Calculated properties

Formula  Case  Method  Remark  Lower bound on the base-10 logarithm of the uptake rate on Ru(0001) relative to HfO2 at 150 °C  Upper bound of log_10(r_Ru(0001)/r_HfO2), r = uptake rate, at 150 °C
bare Ru(0001) versus amorphous HfO2 with 6.7 OH per nm²  initial uptake of HfCl4 after the inhibitor 2,2,6,6-tetramethyl-3,5-heptanedione (enol) (100 Pa; a full layer wherever it stays), precursor at 10 Pa  transition-state theory on rev-vdW-DF2//r²SCAN+rVV10 (no better than guessing on published processes)  this method missed its lab check on sticking probabilities; first steps on ideal surfaces, not a film's selectivity; one patch of a glass that a learned potential made; the limits are for a further step that takes 1 s or no time; this approach missed its lab check on selectivity; uptake on Ru(0001) is rough  8.1  11.0